Calculated properties

Within DFT-r2SCAN, the Cr3Al (111) surface in Pm-3n (half a layer of Cr termination above Al) is found to have a half the trace of the surface stress tensor (tensile positive) of 0.9 N/m.